DFT results

crystal, symmetry, functional, formation energy per atom [eV atom⁻¹]
ScAlGeO, No. 166, GGA-PBEsol, -1.51
WNbCN, No. 123, PET-MAD-S 1.6 (machine-learned potential), -0.29